crystal & system & method & remark & second-order elastic constant C44 [GPa] & second-order elastic constant C55 [GPa] & second-order elastic constant C66 [GPa] \\
\hline
Al- and F-doped o-HfO2 (Pca2₁), Al on 6.25% of cation sites and F on 3.12% of anion sites & unstressed, one Hf30Al2O62F2 special quasi-random structure, single-domain, long axis labelled 1, positive 3 along the polarization relative to the fluorite parent phase & DFT (LDA) & not checked against measurements & 75 & 78 & 127 \\
In,Ta-codoped polar orthorhombic HfO2 (Pca2₁) with 3.12% In and 3.12% Ta on the cation sites & unstressed, one Hf30InTaO64 special quasi-random structure, single-domain, long axis labelled 1, positive 3 along the polarization relative to the fluorite parent phase & DFT-HSE06 & not checked against measurements & 98 & 89 & 133 \\